DFT (r2SCAN) run on Mn-doped Σ13 (431)[-111] symmetric tilt GB in fcc Cu, boundary loaded with 1.02 solute atoms per nm² (remark: this method missed its lab check) finished: segregation energy from its most stable site in bulk Cu (negative if bound) (most stable site) = -0.43 eV